Simulation summary

Within HSE06 hybrid DFT, RbBeCl3 in C2/m is found to have a calculated minimum vertical gap between the valence and conduction bands of 7.34 eV and a calculated Eg^SOC of 7.26 eV.
CaFe₂F₁₀ in Pc was studied in HSE06 hybrid DFT, where its calculated minimum vertical gap between the valence and conduction bands equals 2.94 eV.